Calculated properties

1. Rh1 Te6 Ti3 [No. 148]: r2SCAN meta-GGA electronic DOS at the Fermi energy 0.55 per eV per atom
2. Al1 Ca1 Zn1 [No. 62]: r2SCAN meta-GGA electronic DOS at the Fermi energy 0.45 per eV per atom
3. La6Ir2C [P21/c]: r2SCAN meta-GGA electronic DOS at the Fermi energy 0.95 per eV per atom
4. Cu1 Hf3 Pd12 [No. 123]: r2SCAN meta-GGA electronic DOS at the Fermi energy 0.39 per eV per atom